Calculated properties

## (001)-oriented BaMgSi surface (P4/nmm, #129)
RPBE results
RPBE activation energy for NH3 dissociation from the gas phase: 0.51 eV
dissociation barrier of adsorbed NH3 (RPBE): 0.88 eV
RPBE transition-state energy for NH3 dissociation: 0.51 eV
adsorption energy of intact NH3 (RPBE): -0.37 eV

## (101)-oriented SrMgGe surface (Pnma, #62)
RPBE results
RPBE activation energy for NH3 dissociation from the gas phase: 0.34 eV
dissociation barrier of adsorbed NH3 (RPBE): 0.93 eV
RPBE transition-state energy for NH3 dissociation: 0.34 eV
adsorption energy of intact NH3 (RPBE): -0.59 eV
RPBE energy of NH3 fragments coadsorbed on neighboring sites: -0.85 eV

## (100)-oriented CaMgAg2 surface (Fm-3m, #225)
RPBE results
RPBE activation energy for NH3 dissociation from the gas phase: 0.64 eV
dissociation barrier of adsorbed NH3 (RPBE): 1.34 eV
RPBE transition-state energy for NH3 dissociation: 0.64 eV
adsorption energy of intact NH3 (RPBE): -0.71 eV
RPBE energy of NH3 fragments coadsorbed on neighboring sites: -0.50 eV

## (10-1)-oriented CaLaNiCu3 surface (Cm, #8)
RPBE results
RPBE activation energy for NH3 dissociation from the gas phase: 0.43 eV
dissociation barrier of adsorbed NH3 (RPBE): 0.97 eV
RPBE transition-state energy for NH3 dissociation: 0.43 eV
adsorption energy of intact NH3 (RPBE): -0.54 eV
RPBE energy of NH3 fragments coadsorbed on neighboring sites: -0.71 eV

## (110)-oriented YAg2 surface (I4/mmm, #139)
RPBE results
RPBE activation energy for NH3 dissociation from the gas phase: 0.36 eV
dissociation barrier of adsorbed NH3 (RPBE): 1.08 eV
RPBE transition-state energy for NH3 dissociation: 0.36 eV
adsorption energy of intact NH3 (RPBE): -0.71 eV
RPBE energy of NH3 fragments coadsorbed on neighboring sites: -0.45 eV

## (011)-oriented LaZn2 surface (Imma, #74)
RPBE results
RPBE activation energy for NH3 dissociation from the gas phase: 0.39 eV
dissociation barrier of adsorbed NH3 (RPBE): 0.93 eV
RPBE transition-state energy for NH3 dissociation: 0.39 eV
adsorption energy of intact NH3 (RPBE): -0.54 eV
RPBE energy of NH3 fragments coadsorbed on neighboring sites: -0.74 eV

## (001)-oriented SrLaSb surface (I4/mmm, #139)
RPBE results
remark: on (001), nearest to Sb and Sr
RPBE activation energy for NH3 dissociation from the gas phase: 0.86 eV
dissociation barrier of adsorbed NH3 (RPBE): 1.41 eV
RPBE transition-state energy for NH3 dissociation: 0.86 eV

## (001)-oriented CaCo2Si2 surface (I4/mmm, #139)
RPBE results
RPBE activation energy for NH3 dissociation from the gas phase: 0.28 eV
dissociation barrier of adsorbed NH3 (RPBE): 0.90 eV
RPBE transition-state energy for NH3 dissociation: 0.28 eV
adsorption energy of intact NH3 (RPBE): -0.62 eV
RPBE energy of NH3 fragments coadsorbed on neighboring sites: 0.00 eV

## (10-11)-oriented LaCu2 surface (P6/mmm, #191)
RPBE results
RPBE activation energy for NH3 dissociation from the gas phase: 0.51 eV
dissociation barrier of adsorbed NH3 (RPBE): 1.01 eV
RPBE transition-state energy for NH3 dissociation: 0.51 eV
adsorption energy of intact NH3 (RPBE): -0.51 eV
RPBE energy of NH3 fragments coadsorbed on neighboring sites: -0.92 eV

## NaBa2 (I4/mmm), (001) surface
RPBE results
RPBE activation energy for NH3 dissociation from the gas phase: 0.71 eV
dissociation barrier of adsorbed NH3 (RPBE): 1.15 eV
RPBE transition-state energy for NH3 dissociation: 0.71 eV
adsorption energy of intact NH3 (RPBE): -0.44 eV
RPBE energy of NH3 fragments coadsorbed on neighboring sites: -1.65 eV

## (10-12)-oriented SrZnSi surface (P6_3/mmc, #194)
RPBE results
RPBE activation energy for NH3 dissociation from the gas phase: 0.32 eV
dissociation barrier of adsorbed NH3 (RPBE): 0.87 eV
RPBE transition-state energy for NH3 dissociation: 0.32 eV
adsorption energy of intact NH3 (RPBE): -0.55 eV
RPBE energy of NH3 fragments coadsorbed on neighboring sites: -1.28 eV

## (001)-oriented BaAl2Si2 surface (I4/mmm, #139)
RPBE results
RPBE activation energy for NH3 dissociation from the gas phase: 0.61 eV
dissociation barrier of adsorbed NH3 (RPBE): 0.97 eV
RPBE transition-state energy for NH3 dissociation: 0.61 eV
adsorption energy of intact NH3 (RPBE): -0.37 eV
RPBE energy of NH3 fragments coadsorbed on neighboring sites: 0.46 eV

## La2Sb (I4/mmm), (001) surface
RPBE results
remark: on (001), nearest to La
RPBE activation energy for NH3 dissociation from the gas phase: 0.72 eV
dissociation barrier of adsorbed NH3 (RPBE): 1.21 eV
RPBE transition-state energy for NH3 dissociation: 0.72 eV
RPBE energy of NH3 fragments coadsorbed on neighboring sites: -0.73 eV

## PrFe2Si2 (I4/mmm), (001) surface
RPBE results
remark: on (001), nearest to Pr and Si
RPBE activation energy for NH3 dissociation from the gas phase: 0.40 eV
dissociation barrier of adsorbed NH3 (RPBE): 0.87 eV
RPBE transition-state energy for NH3 dissociation: 0.40 eV
RPBE energy of NH3 fragments coadsorbed on neighboring sites: -0.19 eV

## Ba2ZnSb2 (Ibam), (100) surface
RPBE results
RPBE activation energy for NH3 dissociation from the gas phase: 1.16 eV
dissociation barrier of adsorbed NH3 (RPBE): 1.58 eV
RPBE transition-state energy for NH3 dissociation: 1.16 eV
adsorption energy of intact NH3 (RPBE): -0.42 eV
RPBE energy of NH3 fragments coadsorbed on neighboring sites: 0.62 eV